Within r²SCAN+rVV10, C16H11Cl4CsO6 (P-1) is found to have a Pugh ratio (K/G) of 2.51, a longitudinal speed of sound of 3.07 km/s, a speed of sound (transverse waves) of 1.57 km/s, a mean sound speed of 1.75 km/s, a Debye temp. of 224 K and a minimum lattice thermal conductivity κ_min of 0.63 W/m·K.
Within DFT-r2SCAN, molybdenum is found to have a density of states at the Fermi energy of 0.55 per eV per atom.